We ran HSE06@PBE on a two-dimensional (2D) nanosheet of ordered As2S1.5Se1.5 (remark: doubtful) and found that its valence band maximum below the vacuum level is 5.6 eV.
We ran HSE06@PBE on a two-dimensional (2D) nanosheet of tin selenide and found that its valence band maximum below the vacuum level is 4.3 eV.
We ran r²SCAN on a two-dimensional (2D) nanosheet of antimony selenide and found that its valence band maximum below the vacuum level is 5.2 eV.
When a two-dimensional (2D) nanosheet of SnGeSSe (strained +1% along both in-plane axes) is calculated with LAK (remark: doubtful), the valence band maximum below the vacuum level is 4.8 eV.
When a two-dimensional (2D) nanosheet of platinum zirconium titanium sulfide PtZrTiS6 is calculated with LDA, the valence band maximum below the vacuum level is 6.3 eV.
We ran HSE06 on a two-dimensional (2D) nanosheet of Bi2Te2S (uniaxially strained by +3.6% along a shortest lattice vector, transverse dimensions unchanged) and found that its valence band maximum below the vacuum level is 6.0 eV.
We ran HSEsol on a two-dimensional (2D) nanosheet of Sc2SeTe2 and found that its valence band maximum below the vacuum level is 5.8 eV.
We ran PBE on a two-dimensional (2D) nanosheet of ScSbSe2Te (strained +0.5% along both in-plane axes) (remark: doubtful) and found that its valence band maximum below the vacuum level is 4.6 eV.
We ran LDA on a two-dimensional (2D) nanosheet of HfSSe and found that its valence band maximum below the vacuum level is 5.9 eV.
We ran HSE06 on a two-dimensional (2D) nanosheet of Sn3Se5S (remark: doubtful: the run may have ended in a false, metastable or unconverged electronic or spin state) and found that its valence band maximum below the vacuum level is 6.7 eV.
We ran PBE on a two-dimensional (2D) nanosheet of BiAsSe2Te (strained +1% along both in-plane axes) (remark: doubtful) and found that its valence band maximum below the vacuum level is 5.9 eV.
When a two-dimensional (2D) nanosheet of ordered Bi2Te1.5Se1.5 is calculated with RPBE, the valence band maximum below the vacuum level is 5.3 eV.
We ran RPBE on a two-dimensional (2D) nanosheet of chromium triiodide and found that its valence band maximum below the vacuum level is 5.6 eV.
When a two-dimensional (2D) nanosheet of bismuth telluride is calculated with r²SCAN+D3(BJ), the valence band maximum below the vacuum level is 5.4 eV.
When a two-dimensional (2D) nanosheet of TiSSe (lattice fixed to that of SnSSe) is calculated with rSCAN (remark: doubtful), the valence band maximum below the vacuum level is 6.3 eV.
We ran AM05 on a two-dimensional (2D) nanosheet of BiSbTe3 and found that its valence band maximum below the vacuum level is 5.0 eV.